Calculated properties

[DFT-r2SCAN] pyrite-type lead dioxide (Pa-3), chlorine atom occupying an oxygen lattice site (ClO), 1 in 16: lattice constant a = 5.466 Å, mean distance from the doped site to its 3 nearest neighbours = 2.608 Å, change in volume per atom = 5.395 %
[DFT-HSE06] MoPt3Pd3 (P6_3/m), (0001) slab, 6.7 Å film: density of states within about 0.2 eV of the Fermi level = 0.360 states/eV per atom
[DFT-PBEsol] SrCa3Zn (Cm), (010) surface, 8.2 Å film: density of states within about 0.2 eV of the Fermi level = 1.367 states/eV per atom
[DFT-HSE06] MoPtPd, (110) thin film, about 11 Å thick (on the ordered crystal's own axes), with Ni for the outermost Pd: calculated band gap = 0.00 eV
[DFT-r2SCAN] Ni6Zn2N (Fm-3m), (111) surface, 12.5 Å film: work function = 5.29 eV
[r2SCAN+SOC] Sc2Pd2Pb (P4/mbm), neutral vacant lead site (VPb), 30-atom cell: density of states within about 0.4 eV of the Fermi level = 0.572 states/eV per atom
[DFT-r2SCAN] Pt2Sn5 (R-3m), (10-11) slab, 3.9 Å film: density of states within about 0.2 eV of the Fermi level = 0.515 states/eV per atom
[EAM (force field)] Zr3Fe2Au (P4/mmm) (remark: without LO-TO splitting): top optical phonon = 236 cm⁻¹
[r2SCAN+rVV10] chalcopyrite zinc tin arsenide, palladium atom occupying a zinc lattice site (PdZn), 1 in 8 (remark: doubtful): substitution energy = 1.08 eV
[optPBE-vdW] Zr3Al2O (P4_132), (001) slab, 7.3 Å film (remark: doubtful: it includes the strain energy of another functional's geometry): surface energy = 1.89 J/m²
[SevenNet-0 (machine-learned potential)] RuCuO4 (P2_1/c): energy of formation = -0.71 eV per atom
[HISS] Zn7Al (I4/mmm), (100) slab, 5.8 Å film (remark: doubtful): density of states within about 0.2 eV of the Fermi level = 0.299 states/eV per atom
[PET-MAD-S 1.6 (machine-learned potential)] Cu5Ge (Cmmm): bulk modulus = 125 GPa
[DFT-r2SCAN] MnPd14Ag (P4/mmm), neutral B interstitial, 32-atom cell (remark: doubtful): net spin moment of the cell = 14.11 μB
[SevenNet-l3i5 (machine-learned potential)] L12 Ni3Ge, tin atom occupying a germanium lattice site (SnGe), 1 in 8: substitution energy = 0.45 eV
[DFT-HSE06] Ti3InN (C2/m), lead atom occupying an indium lattice site (PbIn), 1 in 6 (remark: doubtful: it includes the strain energy of another functional's geometry): substitution energy = 0.31 eV